AuCd-type NbPt, +3.6% [010]/[001] shear strain by PET-OMat-S (machine-learned potential) → lowest optical phonon frequency at Γ (imaginary shown as negative) 80.46 cm-1
ordered In₀.₂₅Al₀.₇₅P (space group #156), +2.25% [0001]/[1-100] shear strain by GGA-PBEsol → lowest optical phonon frequency at Γ (imaginary shown as negative) 55.87 cm-1, orientationally averaged electronic relative permittivity ε_r,∞ 8.877, directionally averaged long-wavelength refractive index 2.979
TiTaPd2Si2 (space group Amm2), on the lattice of TiTaNi2Si2 by MACE-MPA-0 (machine-learned potential) (remark: doubtful: it relaxed to a cell whose proportions differ from the given one's by over 8%) → lowest optical phonon frequency at Γ (imaginary shown as negative) 102.9 cm-1
Mn₂B₂Si (space group #65), -1.6% (001) biaxial strain by GGA-PBEsol → lowest optical phonon frequency at Γ (imaginary shown as negative) 190.4 cm-1
SnO2 (space group P3221) by GGA-PBEsol → lowest optical phonon frequency at Γ (imaginary shown as negative) 96.15 cm-1
Pt3Cu2 (space group R-3m), at 16 GPa by MEAM (force field) → lowest optical phonon frequency at Γ (imaginary shown as negative) 50.91 cm-1
MnP-type WP (space group #62), -2% (010) biaxial strain by PET-OMat-S (machine-learned potential) → lowest optical phonon frequency at Γ (imaginary shown as negative) 124.9 cm-1
Ti₂AlCu (space group #123) by r²SCAN (remark: doubtful: a missing or small moment may come from starting with too little spin, or none) → lowest optical phonon frequency at Γ (imaginary shown as negative) 163.3 cm-1
TaNb3Mo4 (space group Pmmm) by GGA-PBEsol → lowest optical phonon frequency at Γ (imaginary shown as negative) 92.93 cm-1
In₃GaAlSb₅ (space group #8) by GGA-PBEsol → lowest optical phonon frequency at Γ (imaginary shown as negative) 36.28 cm-1
Hf₄RhPd (space group #123) by GGA-PBEsol → lowest optical phonon frequency at Γ (imaginary shown as negative) 57.59 cm-1, phonon-limited basal-plane resistivity at room temperature 22.85 μΩ cm, c-axis ρ_e-ph at room temperature 36.13 μΩ cm, electron-phonon coupling constant λ 0.433, electronic mean free path at room temperature 5.348 nm
CdZn₃TeSSe₂ (space group #38) by Stillinger-Weber (force field) → lowest optical phonon frequency at Γ (imaginary shown as negative) 71.86 cm-1
FrGaO2 (space group I-42d) by r²SCAN+D3(BJ)-ATM → lowest optical phonon frequency at Γ (imaginary shown as negative) 55.32 cm-1, orientationally averaged electronic relative permittivity ε_r,∞ 3.529, directionally averaged long-wavelength refractive index 1.879, extraordinary minus ordinary refractive index -0.011
Zr₂Pt₂PbSi (space group #160) by PET-OMat-S (machine-learned potential) → lowest optical phonon frequency at Γ (imaginary shown as negative) 72.26 cm-1
MgPt₂Al (space group #139) by MACE-MPA-0 (machine-learned potential) → lowest optical phonon frequency at Γ (imaginary shown as negative) 75.92 cm-1
L12 Pt3In (space group Pm-3m), +1.5% uniaxial strain along [111] by GGA-PBEsol → lowest optical phonon frequency at Γ (imaginary shown as negative) 98.21 cm-1
orthorhombic GeS, uniaxially strained by +0.8% along [001] by LDA (remark: doubtful: it relaxed to a cell whose proportions differ from the given one's by over 8%) → lowest optical phonon frequency at Γ (imaginary shown as negative) 55.06 cm-1
HfZrSnS₆ (space group #146), under 2 GPa pressure by PET-OMAD-S+D3(BJ) (machine-learned potential) → lowest optical phonon frequency at Γ (imaginary shown as negative) 59.04 cm-1
AgCuAsO4 (space group I-4) by HISS (remark: doubtful: it relaxed to a cell whose proportions differ from the given one's by over 8%) → lowest optical phonon frequency at Γ (imaginary shown as negative) 73.01 cm-1
Pd₂AuAl (space group #123) by HSE → lowest optical phonon frequency at Γ (imaginary shown as negative) 89.62 cm-1
Si₃CGe₂ (space group #119), uniaxially strained by -2.4% along [110] by GFN1-xTB (tight binding) → lowest optical phonon frequency at Γ (imaginary shown as negative) 84.19 cm-1
TiCoPtGa (space group #119) by MACE-MPA-0 (machine-learned potential) → lowest optical phonon frequency at Γ (imaginary shown as negative) 104.5 cm-1
Na4BaP2 (space group R-3m), on the lattice of Na4RaP2 by HSE → lowest optical phonon frequency at Γ (imaginary shown as negative) 60.40 cm-1
SrPtWO₆ (space group #149) by PET-OMAD-S (machine-learned potential) → lowest optical phonon frequency at Γ (imaginary shown as negative) 99.29 cm-1